First-principles data

hydroxylated monoclinic HfO2(-111), with 2.3 terminal OH and 2.3 bridging OH per nm², band of the C-C stretch of CH bonded to two C (the 2nd highest in wavenumber of 3 such; one mode per cell) at the reacting site after the step OH* + aniline → NHPh* + H2O, 1.3 nm² cell / rev-vdW-DF2 (remark: the product may have lower forms) / mean bond distance of the stretching bonds 1.402 Å
HfO4Zr (space group Cmmm, No. 65), interstitial carbon / G₀W₀@r2SCAN + r2SCAN relaxation energies (remark: a lower state may be missing; the host's gap may be too narrow; not converged with the cell's size; not checked against measurements) / (0/2+) defect level above the top of the valence band 3.41 eV / (2−/0) defect level above the top of the valence band 3.47 eV
V_O near the a-SiO2/a-InGaZnO4 interface, d = 4.2 Å from interface 1 into a-InGaZnO4, first shell 1 Ga / 2 In / HSE06 (remark: one site in one model) / total spin moment in charge state +2 0.00 μ_B / min. Ga-In distance across vacancy (charge state +2) 4.06 Å
2×1-reconstructed Si(001), otherwise H-terminated, reaction SiH2Cl* + H* → SiH2* + HCl(g) (elimination from an adsorbed fragment; the group's Cl leaves with the other site's H, and its Si atom bonds to that site) at neighbouring atoms of two dimers in one row (Ge-SiH2Cl and Ge-H), surface supercell of 2.36 nm² / ωB97M-V//r2SCAN+rVV10 (remark: not checked against measurements) / activation energy from the start of the reaction path 3.07 eV / activation energy of the reverse reaction starting from the adsorbed products 1.26 eV
rhombohedral FOY, hafnium replacing yttrium / HSE06 (remark: the carriers may be the host's own; a charge may not be stable; this method missed its lab check) / lowest stable defect charge state -1 e
the gas-phase dissociative ionization e⁻ + InF(OH) → In(OH)⁺ + F + 2 e⁻ / r2SCAN-D4//ωB97X-D3(BJ) (remark: not checked against measurements) / reaction threshold energy from thermochemistry at 0 K 12.01 eV
monoclinic Ga2O3, interstitial hydrogen neighboring a gallium vacancy, ground-state configuration in each charge state / HSE06 (remark: not checked against measurements) / defect relaxation volume in charge state -1 at EF = E_VBM -2.6 Å^3 / relaxation volume in charge state -1 with the Fermi level at the conduction band minimum -10.0 Å^3
amorphous indium-zinc oxide (1:1 In:Zn), O atom (bonded to 1 In and 3 Zn at 1.98 to 2.16 Å), defect-free, melt-quenched sample 3 / r2SCAN (remark: such values missed their lab check; a learned potential made the glass; the sign means little, as η is near 1) / ¹⁷O quadrupolar coupling constant C_Q -2.14 MHz / asymmetry parameter of the nuclear quadrupole interaction 0.90
amorphous InGaZnO4 of low density (5.53 g/cm³), Ga atom (bonded to 4 O; 3.74 Å from the defect) at an O vacancy holding one H (charge +1; as H on metal; the missing O was bonded to 1 Ga and 2 Zn; nearest metals Ga at 1.7 Å, Zn at 2.0 Å, Ga at 3.0 Å, Zn at 3.1 Å and Ga at 3.7 Å) / HSE06 on r2SCAN geometries (remark: such values missed their lab check; a learned potential made the glass; the sign means little, as η is near 1) / ⁷¹Ga quadrupolar coupling constant C_Q -13.1 MHz
the gas-phase ligand exchange BCl3 + Zn(C2H5)2 → BCl2CH2CH3 + Zn(C2H5)Cl / transition-state theory with Eckart tunneling on ωB97M-V//ωB97X-D3(BJ) (remark: not checked against measurements) / log10 k_HPL at 100 °C (k in cm³/molecule/s) -17.4 / log10 k_HPL at 200 °C (k in cm³/molecule/s) -16.9 / log10 k_HPL at 300 °C (k in cm³/molecule/s) -16.5 / log10 k_HPL at 400 °C (k in cm³/molecule/s) -16.2
gas-phase dissociation ZnCpEt → ZnEt + Cp / ωB97M-V//ωB97X-D3(BJ) (remark: not checked against measurements) / bond dissociation energy at 0 K 3.06 eV
diamond (C), substitutional manganese dopant, defect density 1e20 cm-3, +1 charge state, 2 unpaired spins, electron-phonon scattering not included / HSE06 (partly with r2SCAN force constants) + T-matrix and Boltzmann transport (remark: the same calculation in r2SCAN missed its lab check on dopants that give free carriers; leaves out scattering by the defect's spin or reorientation; from a small supercell, whose images affect the defect strongly) / lattice thermal conductivity at 300 K with a boundary scattering length of 20 nm 64.0 W/(m·K) / lattice thermal conductivity at 300 K with a boundary scattering length of 100 nm 174 W/(m·K) / lattice thermal conductivity at 300 K with a boundary scattering length of 1000 nm 336 W/(m·K)
AuInLa (space group P-62m, No. 189), r2SCAN-relaxed structure / r2SCAN + Boltzmann transport with a constant mean free path (remark: this method missed its lab check; so anisotropic that a polycrystal's value can lie far from the mean) / ordinary Hall coefficient for B ∥ a and ωcτ ≪ 1 at 295 K (RH < 0 for electrons) 3.93 ×10⁻¹⁰ m³/C / ordinary Hall resistivity per unit field ρH/B at 295 K for weak B along c (negative for electron-like conduction) 13.8 ×10⁻¹⁰ m³/C / orientation-averaged normal Hall coefficient at 295 K (low field, negative for n-type conduction) 7.21 ×10⁻¹⁰ m³/C
bare GaAs(110) following chlorine adsorption, 13.3 × 10¹⁴ cm⁻² Cl added, reaction Cl(g) → Cl(surface), cell area 1.35 nm² / r2SCAN+rVV10 (remark: this method missed its lab check on metals; a rebuilt layer, which a real surface needn't reach) / average reaction energy from zero to this coverage -2.91 eV
a free-standing (100) film of 8 cation layers cut from tetragonal (P42/nmc) ZrO2, indexed on a 3.6 × 3.6 × 5.2 Å cell, with 3 H2O taken up on each face per 37 Å² cell / r2SCAN on r2SCAN+rVV10 geometries (remark: not checked against measurements; some molecules are loosely bound and turn easily; sensitive to the arrangement of H) / absolute electrostatic potential energy difference between the vacuum regions on either side of the slab 0.01 eV
InGaZnO4 (R3m) with W on 6.25% of the In sites (7.7×10²⁰ cm⁻³), crystal with Ga and Zn in separate layers, periodic array of neutral dopants, at the undoped r2SCAN lattice, site symmetry 3m, no spin-orbit coupling / TASK on r2SCAN geometries (remark: the same calculation in HSE06 missed its lab check; dopant states pin the Fermi level, so the carrier count is an estimate) / Fermi energy referenced to the VBM 3.126 eV / increase in the optical gap ΔEg,opt 0.458 eV